DFT-PBE gives neutral Zn on the Mg site (ZnMg) in trigonal magnesium cadmium zinc oxide MgCdZnO<sub>3</sub> (P3m1) (pure-element reservoirs, 24-atom supercell) a formation energy of 2.84 eV.
WC predicts that monoclinic GeO<sub>12</sub>Si<sub>4</sub>Sn (C2) has a volume of 12.8 Å³ per atom.
DFT-PBEsol predicts that hexagonal sodium molybdenum selenide NaMo<sub>3</sub>Se<sub>3</sub>(0001) surface (P6<sub>3</sub>/m) (thickness t = 8.9 Å) has an ionization energy of 4.53 eV.
optB86b-vdW gives a 2D form of rhombohedral tin bismuth indium telluride SnBiInTe<sub>4</sub> (R3m) (1 monolayer) (remark: doubtful: it includes the strain energy of another functional's geometry) a formation energy of -0.20 eV per atom.
HSE06@PBE gives trigonal Ga<sub>2</sub>In<sub>2</sub>S<sub>3</sub>Se (P3m1) a computed widest gap near the Fermi level of 1.525 eV and a computed gap between filled and empty levels of 1.525 eV.
SevenNet-l3i5 (machine-learned potential) predicts that hcp Ru(10-10) surface (P6<sub>3</sub>/mmc) (thickness t = 9.3 Å) has a surface energy of 2.83 J/m².
MACE-MPA-0 (machine-learned potential) gives tetragonal magnesium cadmium zinc oxide Mg<sub>2</sub>CdZnO<sub>4</sub>(110) surface (P4mm) (thickness t = 11.0 Å) a surface energy of 0.50 J/m².
DFT-PBE predicts that the (010) surface of Ta3Nb (Cmmm) (9.4 Å film) has a mean distance to the nearest neighbour of 2.779 Å, a distance between the film's outermost nuclei of 6.837 Å and a shortest distance between two atoms of 2.764 Å.
rev-vdW-DF2 gives a 2D form of rhombohedral GeO<sub>3</sub>Ti (R-3) (layer count 2) a cleavage energy of 0.19 J/m².
PBE+D3(BJ) gives a 2D form of monoclinic niobium tungsten selenide NbWSe<sub>4</sub> (C2/m) (1 monolayer) a cleavage energy of 0.61 J/m².
DFT-PBEsol predicts that orthorhombic Cu<sub>3</sub>NbS<sub>2</sub>Se<sub>2</sub> (Cmm2) (remark: doubtful) has an electron effective mass of 1.09 electron masses.
DFT-PBEsol predicts that Mo incorporated on the Hf sublattice (MoHf) in orthorhombic ordered Hf<sub>0.25</sub>Zr<sub>0.75</sub>C (Cmmm) (-2.4% biaxial strain in the (110) plane, 1/4 doping) has a density of states within about 0.4 eV of the Fermi level of 0.222 states/eV per atom.
DFT-PBE predicts that orthorhombic Pt-Sn compound PtSn<sub>4</sub> (Ccce) has a density of states within about 0.2 eV of the Fermi level of 0.334 states/eV per atom.
DFT-PBE predicts that tetragonal cesium cadmium fluoride Cs<sub>2</sub>CdF<sub>4</sub>(001) surface (I4/mmm) (thickness t = 14.9 Å) has an ionization energy of 5.51 eV.
DFT-PBEsol gives monoclinic ordered Sn<sub>0.5</sub>Ge<sub>0.5</sub>O<sub>2</sub>(001) surface (P2<sub>1</sub>/c) (thickness t = 7.4 Å) an ionization energy of 7.41 eV.
DFT-PBE gives orthorhombic titanium tantalum silicide Ti<sub>3</sub>TaSi<sub>8</sub> (C222) a lattice constant a of 8.285 Å, a lattice constant b of 8.581 Å and a lattice constant c of 4.821 Å.